Calculated properties

Compound; Symmetry; Case; Method; Remark; Result
AlAgSe₂O₈; C2/m, monoclinic; -; SevenNet-0 (machine-learned potential); -; formation energy per atom -1.07 eV per atom
Ga₅IrTa; P4/mmm, tetragonal; -; DFT-PBEsol; -; formation energy per atom -0.21 eV per atom
Ga₂HgSeTe₃; P1, triclinic; -; DFT (r2SCAN); -; hole conductivity effective mass (directional harmonic mean) 0.253 m0
PtBa₄; P2/m, monoclinic; -; DFT-PBEsol; -; bulk modulus K 12 GPa
Cd₄SeTe₃; Pm, monoclinic; -0.5% (001) biaxial strain; DFT (r2SCAN); -; lowest zone-centre optic mode frequency (negative when imaginary) 27.60 cm-1
AuAgNa₂Te₂; P6̄m2, hexagonal; -; DFT (r2SCAN); -; volume 26.6 Å³/atom
Ga₂Ba; I4₁/amd, tetragonal; -; r2SCAN-L; -; calculated VBM–CBM gap 0.00 eV
Cs₆OS₂; P3̄m1, trigonal; -; r2SCAN+D4; -; volume 36.3 Å³/atom
Au₂NiMo; P4mm, tetragonal; -; DFT-PBEsol; -; "density of states within about 0.2 eV of the Fermi energy 0.696 states/eV per atom; average vF 3.945 10⁵ m/s; Hill shear modulus 62.77 GPa; E_Hill 171.3 GPa; elastic stiffness constant C11 342.7 GPa; elastic stiffness constant C12 141.3 GPa"
IrLa₂CaBa; P4/mmm, tetragonal; -; DFT-PBEsol; -; lowest zone-centre optic mode frequency (negative when imaginary) 41.03 cm-1
ZnNi₃; P4/mmm, tetragonal; -; MACE-MPA-0 (machine-learned potential); without LO-TO splitting; highest optical phonon frequency at Γ 259 cm-1
In2GaTe2Se; P-3m1; -; r2SCAN+SOC; -; volume 26.9 Å³/atom
MgZnSSe; R3m; at 0.5 GPa; DFT-PBEsol; -; "lowest zone-centre optic mode frequency (negative when imaginary) 37.63 cm-1; average electronic part of the relative permittivity 5.566; static refractive index n(0) averaged over directions 2.359; ne − no -0.052"
SrMgLaIn; P4mm; -; SCAN+rVV10; -; volume 32.5 Å³/atom
CsFrAt₂; P4/mmm, tetragonal; -1.6% (001) biaxial strain; hybrid DFT (HSE06); -; calculated Eg (direct) 3.668 eV
Lu₂S₂Te; P3̄m1, trigonal; -; DFT-PBEsol; -; formation energy per atom -1.77 eV per atom